First-principles data

formula  theory  result
W Σ3(112) grain boundary with Si substituted at the tight site  r²SCAN (on a learned potential's structure, grain ang: 11, mesh ang: 32)  segregation energy per defect -0.38 eV; boundary energy 0.36 J/m²
oxygen on Zn(0001) at +2% strain  r²SCAN (four layers)  O adsorption energy at 1/4 ML -2.10 eV; O adsorption energy from 1/4 to 1/2 ML -1.75 eV